Q: What does DFT (PBEsol) give for Y2FeC2 (C2/m, monoclinic)?
A: The lowest optical phonon frequency at Γ (imaginary shown as negative) is 130.8 cm⁻¹.

Q: What does r2SCAN+rVV10 give for WTe3 (P2_1/m, monoclinic)?
A: The unit-cell parameter a is 3.562 Å, the unit-cell parameter b is 8.424 Å, the c is 7.099 Å, the density is 9.125 g/cm3, the average nearest-neighbor distance is 2.803 Å and the Te–neighbour distance averaged over the 2 closest atoms is 2.816 Å.

Q: What does DFT (PBEsol) give for the (11-20) CaLa2ZrO6 surface (R-3, rhombohedral) (6.0 Å thick film) (remark: doubtful: this method may have relaxed the cell to another structure than the given one)?
A: The E_surf is 0.89 J m⁻².

Q: What does DFT (PBEsol) give for AgSb (P21/m)?
A: The average volume per atom is 21.8 Å3/atom.

Task: estimate the r2SCAN-L result for Fe2ZnAl (P4/mmm, tetragonal).
Answer: magnetic moment per atom 1.08 μB per atom

Q: What does r2SCAN meta-GGA give for In on the Zr site (InZr) in B1 zirconium nitride (1/16 substitution)?
A: The substitution energy E_sub is 5.02 eV.

Task: estimate the r2SCAN meta-GGA result for the (101) surface of V5MoMn4 (P4/mmm) (11.3 Å film).
Answer: average nearest-neighbor distance 2.398 Å, film thickness t from the outermost nuclear positions 10.58 Å and minimum interatomic distance 2.269 Å

Q: What does DFT (PBEsol) give for the (11-20) Ti4SnC2P surface (P-6m2, hexagonal) (7.9 Å thick film)?
A: The E_surf is 2.42 J m⁻².